| Formula | Symmetry | Theory | Computed energy gap [eV] |
|---|---|---|---|
| tetragonal YOI | P4/nmm, no. 129 | DD-r2SCANH with spin-orbit coupling | 4.91 |
| Ca3Lu2C7 | I4/mmm | HSE | 0.17 |